Calculated properties

clean Ir(111) surface, surface Ir atom (bonded to H and 9 Ir, and to Si of the adsorbate; 0.1 Å above the adsorbate-free surface's top heavy atom; one of 3 alike) beside the adsorbed product of the step SiH3* → SiH2* + H* (earlier: SiH4 dissociates at its bond to H), coverage = 0.98/nm2 by r²SCAN ΔSCF on r²SCAN+rVV10 geometries (remark: its lab check passed, but had no case like this; one H had left the Si atom beforehand, which the equation doesn't show; the product may have lower forms) => Ir 4f7/2 BE (vs. E$_{F}$, one-point calibration to experiment) 60.50 eV, Ir 4f7/2 relative binding energy (substrate line set to zero) -0.31 eV, Ir 4f7/2 core-level shift excluding final-state screening, relative to the same line of the substrate -0.49 eV, ΔBE_final(Ir 4f7/2) vs. substrate peak 0.18 eV